Calculated properties

formula	symmetry	system	functional	remark	²⁹Si isotropic hyperfine coupling constant [MHz]	²⁹Si dipolar hyperfine coupling T (A∥ = a_iso + 2T) [MHz]
3C-CSi	F-43m, No. 216	H_i-C_Si pair, 3C polytype, charge 0, spin 1/2, about C3v symmetry, nucleus: Si with 4 C at 1.87 to 1.95 Å, 3.06 Å from the atom with the most spin, mean of 6 alike	DD-PBE0 on HSE06 geometries	the isotropic part lacks core polarization	-10.3	-1.88